Computed values

DFT-r2SCAN predicts that YFeRu in Imma has a C44 of 55.3 GPa, a C55 of 61.9 GPa and a C66 of 40.5 GPa.
DFT-r2SCAN predicts that Mg₄SiS₆ in Cc, monoclinic has a C46 of 0.8 GPa.
DFT-r2SCAN predicts that Cu₃Te₂Se in Imm2, orthorhombic has a C11 of 76.5 GPa, a C12 of 51.8 GPa, a C13 of 64.8 GPa, a C22 of 79.8 GPa, a C23 of 66.7 GPa and a C33 of 78.1 GPa.
DFT-r2SCAN predicts that Rb2(NH3)2C2 in C2/m has a C46 of -1.4 GPa.
DFT-r2SCAN predicts that α-AlH₃ has a C11 of 89.2 GPa, a C12 of -13.3 GPa, a C13 of 21.7 GPa, a C33 of 128 GPa, a C44 of 59.6 GPa and a C14 of -18.7 GPa.
DFT-r2SCAN gives Al₃Ga₄MgLa₂ in P-4m2, tetragonal a C11 of 106 GPa, a C12 of 45.2 GPa, a C13 of 54.5 GPa, a C33 of 114 GPa, a C44 of 51.6 GPa and a C66 of 44.0 GPa.
DFT-r2SCAN predicts that Ga₆ZnAg₂ in C2/m, monoclinic (remark: elastically unstable) has a C46 of 16.5 GPa.
DFT-r2SCAN predicts that Co₂NiTe₄ in C2/m, monoclinic has a C11 of 113 GPa, a C12 of 35.5 GPa, a C13 of 40.0 GPa, a C22 of 149 GPa, a C23 of 58.0 GPa and a C33 of 134 GPa.